Simulation summary

With hybrid DFT (HSE06), we obtain for Lu2Ni3Si5 (Ibam) (r2SCAN structure, axes c < a < b) a specific Sharvin conductance, (111) plane of 0.349 ×10¹⁵ S/m².

Calculations on gaseous Me2S2 (name: dimethyl disulfide) with ωB97X-D3(BJ) yield a net charge on each CH3 group from Hirshfeld population analysis of 0.02 e and a per-atom S Hirshfeld charge of -0.02 e.

With ωB97M-V//PBE0-D3(BJ), we obtain for gaseous HfCl2 (remark: spin-contaminated) a multiplicity (2S + 1) of the ground state of 1.

Calculations on a free-standing (100) slab of monoclinic (P21/c) Hf0.5Zr0.5O2 with 5 cation layers (plane-by-plane Hf/Zr ordering, uncovered surfaces) with r2SCAN+rVV10 (remark: not checked against measurements) yield a surface stress f along the 5.21 Å cell axis (f > 0 for tension) of 1.85 N/m, a tension-positive surface stress at right angles to the cell's 5.21 Å side of 1.57 N/m and a shear surface stress abs(f12) (axis 1 along the 5.21 Å lattice vector) of 2.62 N/m.

Calculations on LaZnSn (P63/mmc) (r2SCAN structure) with r2SCAN + Boltzmann transport with a constant mean free path (remark: this method missed its lab check; the mean Hall coefficient's sign depends on the scattering that is assumed) yield a weak-field ordinary Hall coefficient at 295 K with the magnetic field along the a axis of -34.3 ×10⁻¹⁰ m³/C, an initial slope dρ_H/dB of the ordinary Hall resistivity at 295 K for B ∥ c (negative if electron-like) of -13.0 ×10⁻¹⁰ m³/C and a direction-averaged ordinary low-field Hall coefficient RH at 295 K (negative for electrons) of -27.2 ×10⁻¹⁰ m³/C.

Calculations on a recoiling N atom in Si3N4 (β-Si3N4 structure, off the threefold axes, bonded to 3 Si, 182-atom cell at 0 K, kicked along [-0.5 1 -0.5 -0.02], 62° from pointing at a bonded neighbour, on a line that passes 0.0 Å from the N atom 4.8 Å ahead, one trajectory after a recoil of 29.7 eV) with HSE06 on r2SCAN geometries (remark: not checked against measurements) yield a stored defect energy after relaxation of 9.95 eV.

Calculations on a single Al atom adsorbed on clean TiN(100) with transition-state theory on r2SCAN+rVV10 (remark: this method missed its lab check on barriers) yield a jump rate per path along the easiest diffusion direction at 25 °C of 16 s⁻¹, a jump rate per path along the easiest diffusion direction at 100 °C of 3100 s⁻¹, a jump rate per path along the easiest diffusion direction at 250 °C of 1.3e+06 s⁻¹ and a jump rate per path along the easiest diffusion direction at 400 °C of 3.5e+07 s⁻¹.

Calculations on one Pt atom on free-standing graphene bearing a double vacancy with 4 rim substitutions alternating between N and O (initial adsorption site, periodic layer of 70 atoms per supercell) with r2SCAN+rVV10 yield a work function Φ from the vacuum level on the atom's side of 4.14 eV.

With optB88-vdW//rev-vdW-DF2, we obtain for splitting of chemisorbed SiH3I into adsorbed SiH3 and an iodine adatom on Si-terminated Mo3Si(110) (remark: not checked against measurements) a ΔE of reaction with adsorbates at infinite separation of -0.20 eV.

With ωB97M-V//r2SCAN+rVV10, we obtain for the ligand transfer O* + Hacnac → O-H* + acnac* (acnac = 4-iminopent-2-en-2-olate), which hands acnac to a top Hf atom (originally bonded to 5 O) on bare amorphous HfO2 (1.19 nm² cell) (remark: not checked against measurements; one patch of a glass that a learned potential made) a pre-reaction adsorption energy, negative for a bound state of -2.57 eV, an energy of reaction, separated reactants to product of -2.17 eV and a reaction energy (from the separated reactants to the product, in the surface's lowest form found) of -3.18 eV.

Calculations on SiH4/F-covered GaN(0001), 3 F per 4 top Ga (0.95 intact molecules per nm²) with r2SCAN+rVV10 (remark: the slab has an unscreened polarization field; at best metastable, as a reacted form is lower in r2SCAN+rVV10; a bond of the surface opens) yield a surface distortion energy of 0.29 eV, an energy cost of distorting the adsorbate from its free geometry to its adsorbed geometry of 0.11 eV, an interaction energy of the strained adsorbate and surface in the distortion/interaction analysis of -1.17 eV, a ΔEc,nl on adsorption (nonlocal dispersion term) of -0.19 eV, a ZPE change on adsorption of 0.07 eV and a highest harmonic ν̃ of the adsorbate of 2308 cm⁻¹.

With LDA on r2SCAN geometries, we obtain for the intrinsic stacking fault (ISF) on (111) in C (Fd-3m, cubic) (compressed by 3% perpendicular to the plane, with the work term for that constant stress included) (remark: not checked against measurements) a fault energy per unit area of 521 mJ/m².

With TASK on r2SCAN geometries, we obtain for nitrogen-doped GaAs (F-43m) with a dopant concentration of 6.9×10²⁰ atoms/cm³ (3.12% of the arsenic replaced) (periodic dopants in the neutral charge state, lattice vectors of the r2SCAN-relaxed undoped host, spin-orbit effects omitted) (remark: not checked against measurements) a position of the L conduction-band minimum relative to Ec before doping of 0.337 eV and a change in L-valley energy upon doping, measured from the conduction band edge of 0.639 eV.

With DD-r2SCAN, we obtain for a vacancy of In next to a vacancy of O in InGaZnO4 (P2/m) (with its cations ordered, on the In site with 6 O neighbours at a mean 2.19 Å and the O site with 3 In + 1 Zn neighbours at a mean 2.12 Å, net spin 1 μB at charge +2 and 2 μB at charge +1, in a metastable form at charge +1) (remark: one charge is never the lowest (negative U); from an extrapolated curve; such barriers missed their lab check, and real ones can be far lower) a classical thermal barrier for electron capture from the 1D configuration-coordinate model, starting charge state +2 of 0.05 eV, a Marcus-theory energy barrier to electron capture, initial charge +2 of 0.07 eV and a ΔEb for h⁺ capture (Marcus), initial charge state +1 of 1.72 eV.

With r2SCAN+rVV10, we obtain for wurtzite Al0.75Sc0.25N with Ga on 8.33% of the cation sites ((0001) film at +3% biaxial strain, one quasi-random Al32Sc12Ga4N48 cell, lowest unconstrained path found for polarization reversal in 48 formula units) an average volume per cation in the transition-state structure of 23.01 Å³, a ratio of lattice constants c/a at the transition state of 1.452 and a calculated E_gap (at the transition state) of 2.90 eV.

Calculations on adsorbed CF3 on unpassivated Ge(100) with a p(2×2) buckled-dimer reconstruction (0.78 intact molecules per nm²) with r2SCAN+rVV10 yield a surface distortion energy of 0.60 eV, an energy cost of distorting the adsorbate from its free geometry to its adsorbed geometry of 0.19 eV, an interaction energy of the strained adsorbate and surface in the distortion/interaction analysis of -3.14 eV, a ΔEc,nl on adsorption (nonlocal dispersion term) of -0.16 eV, a ZPE change on adsorption of 0.03 eV and a highest harmonic ν̃ of the adsorbate of 1115 cm⁻¹.

Calculations on Hf(HBr)NBr* → HfNBr* + HBr* on Hf/N-terminated HfN(100) with harmonic transition-state theory on RPBE//rev-vdW-DF2 (remark: the program warned about an electronic state; freeing the products takes more than this barrier; a reactant or product has no intact minimum; further bonds break past the saddle) yield a base-10 logarithm of the forward reaction rate constant in s⁻¹ at 200 °C of 10.6, a base-10 logarithm of the forward reaction rate constant in s⁻¹ at 300 °C of 11.0 and a base-10 logarithm of the forward reaction rate constant in s⁻¹ at 400 °C of 11.3.

With TASK, we obtain for a Si dangling bond (backed by two N and one O) with P in place of the Si near the interface of SiO2 on Si3N4 (distance from interface 2 into the amorphous Si3N4: 0.7 Å) (remark: one site in one model; one charge is only metastable; the glass itself may hold the carrier; the same calculation in HSE06 missed its lab check) a +1/0 CTL referenced to the VBM of amorphous Si3N4 of -0.04 eV.

Calculations on wurtzite AlN with 16.7% Be and 16.7% Hf on the cation sublattice (0 GPa, Al32Be8Hf8N48 quasirandom supercell, single configuration, one polar domain) with r2SCAN+rVV10 yield an electronic (clamped-ion) part of the piezoelectric coefficient e33 of -0.48 C/m², an ionic contribution to the piezoelectric coefficient e33 of 2.92 C/m² and an unrelaxed-ion elastic constant C33 of 434 GPa.

With ωB97X-D3(BJ), we obtain for gaseous InMe2(CH2tBu)⁻ (doublet, anion of: dimethyl(neopentyl)indium) a shortest In–C bond length (central atom to ligand) of 2.230 Å, a longest center-to-ligand In–C distance of 2.241 Å, a smallest angle subtended at indium by two bonded carbon atoms of 107 ° and a largest C–In–C bond angle of 114 °.

Calculations on the reaction Ru(chd)(CO)3* → Ru(chd)(CO)2* + CO* on Ru(0001) precovered with 7.5 NH per nm² (1.59 nm² cell, chd: 1,3-cyclohexadiene) with r2SCAN+rVV10//rev-vdW-DF2 (remark: the same calculation in rev-vdW-DF2 missed its lab check on clean surfaces' barriers; the top lies below the separated reactants or products) yield an ETS − EIS, with the adsorbed reactant as initial state of -0.04 eV, an apparent activation energy relative to the gas-phase reactant of -3.64 eV and a change in transition-state energy from the clean surface, with both energies relative to the gas of 0.53 eV.

With DFT (r2SCAN), we obtain for an H atom (neighbours Zn at 1.72 Å (which has 4 O), In at 2.30 Å (6 O); nearest O at 2.40 and 2.52 Å) with the most spin in its sphere at interstitial H (charge 0; as H on metal; nearest metals Zn at 1.7 Å, In at 2.3 Å, Zn at 2.4 Å, Zn at 2.6 Å and In at 3.2 Å) in amorphous In-Zn oxide (In:Zn = 2:1) (remark: a learned potential made the glass; the structure isn't a minimum in HSE06; this form is never the stable one in HSE06) an isotropic ¹H HFCC of 803 MHz, a ¹H hyperfine interaction along the principal axis of weakest coupling of 801 MHz, a principal hyperfine parameter Aii of ¹H (second largest in magnitude) of 803 MHz and a principal ¹H hyperfine coupling constant of greatest magnitude of 805 MHz.

Calculations on the H-vacancy pair (H_i–V_Si) in Si (charge 0, Cs symmetry, local vibrational mode: the 3rd highest of 3, a bend or wag of H across its bond to Si) with PBEsol at r2SCAN's lattice yield a harmonic wavenumber for a supercell of 64 lattice sites with single-k-point sampling of 515 cm⁻¹.

Calculations on CH3C(CH2)NC* on Ni/Si-terminated NiSi(111) with Si* preadsorbed at 13.0 nm⁻² (slab cell with a surface area of 1.16 nm²) with RPBE//rev-vdW-DF2 (remark: the same calculation in rev-vdW-DF2 missed its lab check on clean surfaces; the surface itself rearranges) yield a formation energy w.r.t. CH4(g) + NH3(g) + H2(g) of 6.03 eV and a ΔΔE_ads vs. clean surface (positive = weaker binding) of 0.30 eV.

Calculations on an ordered monolayer of the phosphonic acid C12H11O3P (R-PO(OH)2 → RPO3H* + ½ H2, R = biphenyl-4-yl) on pristine Mo(110) with BEEF-vdW on rev-vdW-DF2 geometries (remark: this kind of calculation missed its lab check) yield a grafting density giving the lowest per-molecule energy (of 3.58, 4.09 and 4.77) of 4.77 molecules/nm².

Calculations on the 96 O atoms in amorphous mixed oxide of indium, gallium and zinc in the atomic proportions 4:2:3 (pristine structure from quench run 1) with DFT (r2SCAN) (remark: not checked against measurements; a learned potential made the glass) yield a site-averaged O 1s binding energy shift ΔEB without final-state effects for the 12 atoms with a first coordination shell of 2 In and 1 Ga, relative to the overall O average of -0.07 eV, a site-averaged O 1s binding energy shift ΔEB without final-state effects for the 3 atoms with a first coordination shell of 2 In and 2 Ga, relative to the overall O average of 0.27 eV, an initial-state ⟨ΔEB⟩ for O 1s (5 sites coordinated by 2 In, 1 Ga and 1 Zn, relative to ⟨EB⟩ of all O sites) of 0.03 eV, a site-averaged O 1s binding energy shift ΔEB without final-state effects for the 3 atoms with a first coordination shell of 2 In and 1 Zn, relative to the overall O average of -0.08 eV, a site-averaged O 1s binding energy shift ΔEB without final-state effects for the 10 atoms with a first coordination shell of 2 In and 2 Zn, relative to the overall O average of -0.10 eV and an initial-state O 1s core-electron binding energy (CEBE) relative to the mean of all O atoms, averaged across the 4 with bonds to 3 In of -0.25 eV.

With RPBE ΔSCF on r2SCAN+rVV10 geometries, we obtain for a Si atom (in C3H9Si; bonded to 3 C, and to Pt of the surface) of reacted SiMe3Cl (split into C3H9Si (on Pt) and Cl (on Pt)) on pristine Pt(111) (coverage 0.94 × 10¹⁴ cm⁻²) (remark: not checked against measurements; other products may be lower) a binding-energy shift ΔEB of the Si 2p3/2 level from that of Si bound to 3 C and Cl in gaseous (CH3)3SiCl after addition of the adsorbate-free surface's work function φ of -2.18 eV.

With hybrid DFT (HSE06), we obtain for Al on Zn's site next to a vacancy of Zn in wurtzite ZnO (P63mc) (charge +1, spin 1, about Cs symmetry, nucleus: Zn with 4 O at 1.94 to 2.00 Å, 2.0 Å from the atom with the most spin, mean of 2 alike, the higher in isotropic coupling's size of 2 such) a quadrupole coupling constant of ⁶⁷Zn of 17.1 MHz, an electric field gradient asymmetry parameter of 0.26, a local spin population from Voronoi analysis of 0.006 electrons, a spin-up minus spin-down s occupation in the atom's PAW sphere of -0.005 electrons, a net p-electron spin within the atom's projector augmented-wave sphere of -0.006 electrons and a d-orbital spin population in the atom's PAW sphere of 0.017 electrons.

With ωB97M-V//r2SCAN+rVV10, we obtain for the reaction O-[C4H12NSi]* + RuCp2 → O-Ru(C5H5)* + [C4H12NSi]C5H5 (RuCp2 = bis(cyclopentadienyl)ruthenium) at a full inhibitor layer of bis(dimethylamino)dimethylsilane (bound by SiMe2(NMe2)2 + H* → SiC4H12N* + C2H7N; 0.7 per nm²) on methylated amorphous SiO2 (a model of SiOCH), with 2.8 Si-CH3 and 1.4 OH per nm² (1.45 nm² cell) (remark: not checked against measurements; one patch of a glass that a learned potential made; the slab may have a lower form) a reaction energy to the adsorbed products, relative to the separated reactants of 2.53 eV and a net reaction energy with reactants and products at infinite separation of 3.77 eV.

Calculations on polar orthorhombic (Pca21) ZrO2 with Sr on 3.12% of the cation sites and compensating vacancies on 1.56% of the O sites (stress-free, one quasi-random Zr31SrO63 cell, single domain, axis 1 the long one and 3 along the polarization as counted from fluorite) with DFT-LDA (remark: not checked against measurements) yield an elastic constant C44 of 83 GPa, an elastic constant C55 of 85 GPa and an elastic constant C66 of 116 GPa.

With rev-vdW-DF2, we obtain for Si-terminated NiSi2(111) with one Ni atom 0.7 Å below the surface replaced by Ti (remark: this method missed its lab check on pure metals; reference state: a whole plane shifted sideways, so it may depend on the slab's size) a segregation energy E_seg with respect to the same type of site at a depth of 3.8 Å (negative if this site is favoured) of -0.76 eV.

Calculations on the bound O–vacancy pair, with the vacancy on the N site, in TaN (P-62m, hexagonal) (O coordinated by 5 Ta) with DFT (r2SCAN) (remark: not checked against measurements) yield a ZPE-uncorrected E_bind(O_i–vacancy) with attraction taken as positive of 1.99 eV and a vacancy trapping energy of interstitial oxygen with zero-point correction (positive when trapping is favorable) of 2.02 eV.